| Compound | Symmetry | Functional | Remark | Pugh ratio (K/G) | Speed of sound (longitudinal) [km s⁻¹] | Transverse elastic wave velocity v$_{t}$ [km s⁻¹] | Average sound velocity [km s⁻¹] | Θ$_{D}$ [K] | Minimum lattice contribution to the thermal conductivity [W/m-K] |
|---|---|---|---|---|---|---|---|---|---|
| monoclinic MnP$_{2}$Rb$_{2}$S$_{6}$ | P2$_{1}$/c | r²SCAN+rVV10 | - | 1.99 | 3.59 | 1.97 | 2.20 | 223 | 0.49 |
| La5P4F | I4 | r²SCAN+rVV10 | metallic, and in good metals electrons carry most of the heat | 1.59 | 4.73 | 2.77 | 3.07 | 308 | 0.65 |
| rhombohedral DyNi₃Al₉ | R32 | r2SCAN | metallic, and in good metals electrons carry most of the heat | 1.32 | 7.01 | 4.30 | 4.75 | 562 | 1.4 |
| monoclinic Ba$_{2}$CoO$_{5}$Y | P2$_{1}$/c | r²SCAN+U | - | 2.18 | 5.01 | 2.68 | 2.99 | 349 | 0.89 |
| K2Li2HfSe4 | C2/m | r2SCAN | - | 1.57 | 3.78 | 2.22 | 2.46 | 253 | 0.55 |
| tetragonal FeGa$_{3}$Ru$_{4}$ | I4/mmm | r2SCAN | metallic, and in good metals electrons carry most of the heat | 2.05 | 6.05 | 3.29 | 3.67 | 461 | 1.3 |
| tetragonal Rh$_{6}$RuV | P4/mmm | r2SCAN | metallic, and in good metals electrons carry most of the heat | 1.70 | 6.47 | 3.72 | 4.13 | 514 | 1.4 |
| Li2PdO2 | Immm | r2SCAN | - | 2.10 | 5.83 | 3.15 | 3.51 | 480 | 1.4 |
| monoclinic As$_{2}$BaCrO$_{8}$ | C2/m | r²SCAN+U | - | 1.52 | 5.16 | 3.06 | 3.38 | 417 | 1.1 |
| Mo6SbS8 | R-3 | r2SCAN | metallic, and in good metals electrons carry most of the heat | 2.61 | 4.73 | 2.38 | 2.67 | 301 | 0.76 |
| orthorhombic B$_{7}$Mo$_{3}$Y | Pnma | r2SCAN | metallic, and in good metals electrons carry most of the heat | 1.33 | 8.77 | 5.37 | 5.93 | 821 | 2.3 |
| tetragonal InMn$_{2}$Ni$_{9}$ | P4/mmm | r2SCAN | metallic, and in good metals electrons carry most of the heat | 2.08 | 5.77 | 3.12 | 3.48 | 457 | 1.3 |
| monoclinic AlCu$_{2}$GaS$_{2}$Se$_{2}$ | C2 | r2SCAN | - | 2.25 | 5.20 | 2.75 | 3.07 | 337 | 0.81 |
| cubic BaLa$_{2}$O$_{4}$ | Fd$\bar{3}$m | r2SCAN | - | 3.34 | 4.85 | 2.24 | 2.53 | 274 | 0.69 |
| rhombohedral silicon oxide phosphate (Si$_{5}$O(PO$_{4}$)$_{6}$) | R$\bar{3}$ | r2SCAN | - | 1.24 | 8.11 | 5.06 | 5.57 | 724 | 1.9 |
| monoclinic Sn$_{2}$SrZn | P2$_{1}$/m | r2SCAN | metallic, and in good metals electrons carry most of the heat | 1.97 | 3.62 | 1.99 | 2.22 | 219 | 0.47 |
| hexagonal Ge$_{3}$LaRh$_{6}$Sb | P$\bar{6}$m2 | r2SCAN | metallic, and in good metals electrons carry most of the heat | 2.48 | 5.26 | 2.69 | 3.01 | 353 | 0.91 |
| HoPdSn | P-62m | r2SCAN | metallic, and in good metals electrons carry most of the heat | 2.16 | 4.12 | 2.20 | 2.46 | 264 | 0.62 |
| monoclinic Ge$_{3}$PdY$_{3}$ | C2/m | r2SCAN | metallic, and in good metals electrons carry most of the heat | 1.62 | 5.09 | 2.96 | 3.29 | 352 | 0.80 |
| orthorhombic AgBPd$_{3}$ | Amm2 | r2SCAN | metallic, and in good metals electrons carry most of the heat | 5.25 | 4.31 | 1.68 | 1.90 | 234 | 0.73 |
| trigonal In$_{2}$Rh$_{2}$Zr | P$\bar{3}$m1 | r2SCAN | metallic, and in good metals electrons carry most of the heat | 2.98 | 4.71 | 2.27 | 2.55 | 282 | 0.71 |
| Hf2Be17 | R-3m | r2SCAN | metallic, and in good metals electrons carry most of the heat | 0.85 | 8.42 | 5.70 | 6.22 | 882 | 2.5 |
| tetragonal AgIn$_{2}$Pt$_{2}$ | P4/mbm | r2SCAN | metallic, and in good metals electrons carry most of the heat | 3.98 | 3.73 | 1.62 | 1.83 | 206 | 0.55 |
| orthorhombic Ir$_{2}$Mg$_{2}$RuY$_{3}$Zn | Amm2 | r2SCAN | metallic, and in good metals electrons carry most of the heat | 2.51 | 4.40 | 2.24 | 2.51 | 276 | 0.67 |